First-principles data

HfZrCN (P4/mmm) | DFT (PBEsol) | lowest optical phonon at the zone centre (negative if imaginary): 189.5 cm⁻¹
cubic ordered Cs0.5K0.5 (Pm-3m), -1% biaxial strain in the (001) plane | r2SCAN meta-GGA | lowest optical phonon at the zone centre (negative if imaginary): 53.12 cm⁻¹
orthorhombic ordered Sn0.5Si0.5O2 (Cmmm), +0.75% biaxial strain in the (001) plane | DFT (PBE) | lowest optical phonon at the zone centre (negative if imaginary): 146.0 cm⁻¹ | mean electronic relative permittivity: 4.190
trigonal Nb2AgCu3 (P3m1) | SevenNet-0 (machine-learned potential) | lowest optical phonon at the zone centre (negative if imaginary): 43.69 cm⁻¹
hexagonal silica (P6322), at 6 GPa | DFT (PBE) (remark: doubtful) | lowest optical phonon at the zone centre (negative if imaginary): -65.62 cm⁻¹
orthorhombic SrInSn (Pnma) | MACE-MPA-0 (machine-learned potential) | lowest optical phonon at the zone centre (negative if imaginary): 40.65 cm⁻¹
rhombohedral ordered In0.4Ga0.6P (R3m), at 6 GPa | GFN1-xTB (tight binding) | lowest optical phonon at the zone centre (negative if imaginary): 25.04 cm⁻¹
1T-hafnium diselenide (P-3m1), +3% biaxial strain in the (0001) plane, other dimensions held | rev-vdW-DF2 | lowest optical phonon at the zone centre (negative if imaginary): 88.07 cm⁻¹